Simulation summary

r2SCAN+rVV10 predicts that the reaction HfCl4 → HfCl3* + Cl* at a full inhibitor layer of 1-octanethiol (bound by OctSH → C8H17S* + ½ H2; 6.1 per nm²), less one molecule per cell, on clean (110) surface of tungsten (1.48 nm² cell) (remark: the inhibitors move aside, over an unknown barrier) has a partial charge of the reacting W atom at the transition state from Bader analysis of 0.31 e, a partial charge of the reacting Hf atom at the transition state from Bader analysis of 2.03 e and a partial charge of the reacting Cl atom at the transition state from Bader analysis of -0.63 e.